DFT results

LuSBr (Pmmn), gap: HSE06, wavelength: 589, thickness: 500
functional: r2SCAN+D4 with independent particles and HSE06's gap
ε∞ (IPA): 4.46

BiTeCl (bismuth telluride chloride) (P3m1), gap: HSE06, wavelength: 589, thickness: 500
functional: r2SCAN+D4 with independent particles and HSE06's gap
ε∞ (IPA): 8.81

LiNdS2 (Pm), gap: HSE06, wavelength: 589, thickness: 500
functional: PBE with independent particles and HSE06's gap
ε∞ (IPA): 6.20

AuKLu2O4 (P-3m1), gap: HSE06, wavelength: 589, thickness: 500
functional: r2SCAN+rVV10 with independent particles and HSE06's gap
ε∞ (IPA): 4.49